formula & symmetry & case & method & surface energy [J/m²] \\
\hline
PbTi3O7 & P21/m & (010) surface & r²SCAN & 0.77 \\
Al4NiEr (112) surface & Cmcm, No. 63 & non-spin-polarized & r²SCAN & 1.42 \\
Y3As2Se & Immm & (010) surface & r²SCAN & 0.70 \\
δ-Gd2Si2O7 (100) surface & Pnma, No. 62 & - & r²SCAN & 1.01 \\
CdMn (100) surface & Pm-3m, No. 221 & - & r²SCAN & 1.20 \\
Al7ZnSr2 (112) surface & P-4m2, No. 115 & - & r²SCAN & 0.87 \\
GaSc2P (010) surface & Cmcm, No. 63 & - & r2SCAN+rVV10 & 1.16 \\
Mo5Ta7 (106) surface & P4/mmm, No. 123 & - & r²SCAN & 2.82 \\